DFT results

With optB88-vdW//r2SCAN+rVV10, we obtain for the reaction C6H15Si* + H2O → C6H16OSi + H* at a full inhibitor layer of butyl(dimethylamino)dimethylsilane (bound by SiMe2(nBu)(NMe2) + H* → SiC6H15* + C2H7N; 2.5 per nm²) on amorphous HfO$_2$ with 6.7 OH/nm² (cell footprint 1.19 nm²) (remark: r2SCAN+rVV10 missed its lab check on layers' densities and losses; one patch of a glass that a learned potential made; other bonds change too) a reaction energy from the separated reactants to the separated products of 1.30 eV and an energy required to desorb the gaseous product of 1.49 eV.
Calculations on the reaction Ru(tmm)(CO)3 → Ru(tmm)(CO)2* + CO* (Ru(tmm)(CO)3 = tricarbonyl(trimethylenemethane)ruthenium) at a full inhibitor layer of imidazole (bound by imidazole → C3H3N2* + ½ H2; 3.9 per nm²), less one molecule per cell, on bare TiN(100) (1.78 nm² cell) with r2SCAN+rVV10 (remark: not checked against measurements; the inhibitors move aside, over an unknown barrier) yield a reaction energy with the products still adsorbed, referenced to the separated reactants of -1.14 eV.
With ωB97M-V//r2SCAN+rVV10, we obtain for the reaction Ru(tmm)(CO)3 → Ru(tmm)(CO)2* + CO (Ru(tmm)(CO)3 = tricarbonyl(trimethylenemethane)ruthenium) on Si(110), with one H on each top Si atom (1.25 nm² cell) (remark: not checked against measurements) a reaction energy with the products still adsorbed, referenced to the separated reactants of 0.25 eV, a reaction energy from the separated reactants to the separated products of 0.40 eV and an energy required to desorb the gaseous product of 0.15 eV.
Calculations on the reaction [C8H17S]* + MoO2Cl2 → Cl* + [C8H17S]MoO2Cl at a full inhibitor layer of 1-octanethiol (bound by OctSH → C8H17S* + ½ H2; 5.9 per nm²), less one molecule per cell, on bare Mo(110) (1.54 nm² cell) with r2SCAN+rVV10 (remark: not checked against measurements; the reference layer relaxed to a lower form) yield a reaction energy from the separated reactants to the separated products of 2.06 eV.